{"compound": "Pd2CuZn2Ga", "space_group": "Pmc21", "method": "DFT-r2SCAN", "formation enthalpy [eV per atom]": -0.4}
{"compound": "In3GeO6", "space_group": "Ia-3", "method": "DFT-r2SCAN", "formation enthalpy [eV per atom]": -1.7}
{"compound": "ErHSe", "space_group": "P-6m2", "method": "DFT-r2SCAN", "formation enthalpy [eV per atom]": -1.6}
{"compound": "InMo3Se4", "space_group": "P-1", "method": "DFT-r2SCAN", "formation enthalpy [eV per atom]": -0.6}